Ni₂CuZn₄ (I4/mmm) by DFT (PBEsol) -> C33 171.2 GPa, C44 86.49 GPa, Poisson's ratio (Voigt–Reuss–Hill average) 0.379
Hf2Cu2Si2AsP (P4mm) by DFT (PBEsol) -> C33 206.2 GPa, C44 90.31 GPa, Poisson's ratio (Voigt–Reuss–Hill average) 0.249, longitudinal sound speed in the polycrystalline material 5.474 km s⁻¹, vt (polycrystal) 3.164 km s⁻¹, Debye temperature ΘD from the average sound velocity 423.8 K